Computed values

Crystal & Symmetry & Theory & Unit-cell edge length a [Å] & Cell parameter along the b axis [Å] & c lattice constant [Å] & Density [g/cm³] & avg. NN distance r$_{NN}$ [Å] & Conventional-cell β [°] \\
\hline
Ga5PAs2Sb2 & Cm & PBE & 21.61 & 4.165 & 5.879 & 5.040 & 2.496 & 105.8 \\